First-principles data

Formula  Symmetry  Case  Functional  Remark  Result  measured
CsPbBr3  R-3c, #167  -  HSE06 hybrid DFT  -  lattice parameter along the a axis 8.456 Å; lattice parameter c 20.12 Å; volumetric mass density 4.637 g/cm3; mean nearest-neighbour distance 3.146 Å  CsPbBr3 (orthorhombic, Pnma): density 4.86 g/cm³
SnSi2O6  C222  C222 order with 33% unlike pairs  DFT (PBEsol)  -  heat of formation -2.33 eV atom⁻¹  -
NiAg2Cu2Ir2  P1, #1  P1 order with 68% unlike pairs  MACE-MPA-0 (machine-learned potential)  -  isotropic shear modulus μ (Hill approximation) 46.96 GPa; E_VRH 128.2 GPa; max. Γ phonon freq. (computed cell) 210.3 1/cm; E − E(Cm order, 82% unlike pairs) -26.02 meV per atom; polycrystalline Poisson's ratio ν (Hill average) 0.365; longitudinal wave velocity of the polycrystalline aggregate 4.102 km s⁻¹  -
La4OsRhFe2Si8  Cm, #8  +1% biaxial strain in the (001) plane  optPBE-vdW  -  D(E) averaged from about 0.4 eV below to about 0.4 eV above EF 0.551 states/eV per atom; elastic strain energy 2.511 meV per atom; mean in-plane normal stress in the tension-positive convention 2.157 GPa  -
Y2CuAgSe4  Pm, #6  -1.2% biaxial strain in the (001) plane  HSE06 hybrid DFT  -  calculated direct gap Eg,dir 2.416 eV  -
Hf3TaC4  Pm-3m  -  DFT (PBEsol)  -  calculated E_gap 0.00 eV  -
SnZn3Se3Te  R3m, #160  -  r2SCAN meta-GGA  -  heat of formation -0.57 eV atom⁻¹  -
Ba2GeO2S2  P21/m, #11  -  DFT (PBEsol)  -  heat of formation -2.06 eV atom⁻¹  -
AgAlGeO4  I-4, #82  I-4 order with 33% unlike pairs  DFT (PBEsol)  -  volume 14.2 Å³ per atom  -
MoCo  Pnma  -  r2SCAN meta-GGA  -  D(E) averaged from about 0.2 eV below to about 0.2 eV above EF 1.101 states/eV per atom; isotropic shear modulus μ (Hill approximation) 105.5 GPa; E_VRH 280.3 GPa; polycrystalline Poisson's ratio ν (Hill average) 0.329; longitudinal wave velocity of the polycrystalline aggregate 6.398 km s⁻¹; speed of sound (shear waves, polycrystal) 3.232 km s⁻¹  -
NaAuC2  P4/mmm, #123  -  HSE06 hybrid DFT  -  lattice parameter along the a axis 3.794 Å; lattice parameter c 5.209 Å; volumetric mass density 5.404 g/cm3; mean nearest-neighbour distance 1.802 Å; smallest first-neighbour distance of gold 1.987 Å; longest Au bond length in the first coordination shell 1.987 Å  -
orthorhombic CV2  -  -1% uniaxial strain along [100]  PET-OMAD-S (machine-learned potential)  -  elastic strain energy 0.968 meV per atom; stress along the uniaxial loading direction (positive for tension) -2.929 GPa  -
RbTaO3  Pm-3m  -  vdW-DF3-opt1  doubtful  reciprocal of the direction-averaged inverse hole effective mass 1.432 m₀  -
ordered W0.5Mo0.5Ni  P4/mmm, #123  -  r2SCAN meta-GGA  -  elastic tensor component C33 351.7 GPa; elastic tensor component C44 155.8 GPa; polycrystalline Poisson's ratio ν (Hill average) 0.329; longitudinal wave velocity of the polycrystalline aggregate 5.645 km s⁻¹; speed of sound (shear waves, polycrystal) 2.851 km s⁻¹; Debye temperature ΘD from the average sound velocity 404.2 K  -
GeIn4STe6  P-3m1, #164  -  rev-vdW-DF2  -  D(E) averaged from about 0.4 eV below to about 0.4 eV above EF 0.399 states/eV per atom  -
AuAgCl5  C2/m, #12  -  r2SCAN meta-GGA  doubtful: the cells may differ in a second way, such as a distortion that only some of them made, so their differences needn't come from the stated change  volumetric mass density 4.033 g/cm3  -
Co3RuAg6Cu6  Pm, #6  +1% uniaxial strain along [100]  DFT (PBEsol)  -  longest Ag bond length in the first coordination shell 2.812 Å; mean lateral strain ε_lat -0.330 %  -
SnZrGe2O8  P-42m, #111  -  r2SCAN meta-GGA  -  volumetric mass density 6.257 g/cm3; mean nearest-neighbour distance 1.922 Å; lattice parameter along the a axis 4.820 Å; lattice parameter c 5.520 Å; mean distance between the tin site and the 4 closest atoms 1.944 Å  -
Ru4AgGa5  P4/mmm, #123  -  SG4  -  D(E) averaged from about 0.2 eV below to about 0.2 eV above EF 0.611 states/eV per atom  -
YCu4Ga  Cmmm, #65  -  HSE06 hybrid DFT  -  calculated E_gap 0.00 eV  -
L12 TiPd3  Pm-3m  -1.2% uniaxial strain along [111]  HSE06 hybrid DFT  -  calculated E_gap 0.00 eV  -
Ba2MgSeO6  Fm-3m, #225  +1.2% biaxial strain in the (001) plane  DFT-LDA  -  elastic strain energy 2.221 meV per atom; mean in-plane normal stress in the tension-positive convention 2.546 GPa  -
Co4PtCu  P-6, #174  -  WC  -  D(E) averaged from about 0.2 eV below to about 0.2 eV above EF 0.894 states/eV per atom; spin polarization near the Fermi level -66.58 %; largest local spin magnetic moment μ_spin 1.737 Bohr magnetons  -
Ag2CuPO4  P1  +0.8% uniaxial strain along [001]  HSE06 hybrid DFT  -  electron effective mass m* 0.64 m₀  -
LaAgGa  P63/mmc, #194  -  OFR2  -  D(E) averaged from about 0.2 eV below to about 0.2 eV above EF 0.948 states/eV per atom  -
Y3In4Al2  C2/m, #12  -  MS0  doubtful: it includes the strain energy of another functional's geometry  heat of formation -0.55 eV atom⁻¹  -
Ag2AuSb4  C2/m, #12  +1% biaxial strain in the (001) plane  r2SCAN meta-GGA  -  volume 25.1 Å³ per atom  -
ScCuS2  R-3m, #166  -  revTPSS  -  reciprocal of the direction-averaged inverse hole effective mass 0.499 m₀  -
Cu2ZnZrSe4  C2, #5  -  r2SCAN meta-GGA  -  energy relative to the I-42m ordering -1.288 meV per atom  -
FePd3B4  Pmm2  -  DFT (PBEsol)  -  heat of formation -0.12 eV atom⁻¹  -
SnTaMoS6  P3m1, #156  -  r²SCAN+rVV10  -  lattice parameter along the a axis 3.437 Å; lattice parameter c 17.68 Å; volumetric mass density 5.399 g/cm3; mean nearest-neighbour distance 2.483 Å  -
Ga2GeTe  Fdd2, #43  I-4 order  r2SCAN meta-GGA  -  lattice parameter along the a axis 8.433 Å; b lattice parameter 8.436 Å; lattice parameter c 11.93 Å; volumetric mass density 5.315 g/cm3; mean nearest-neighbour distance 2.515 Å  -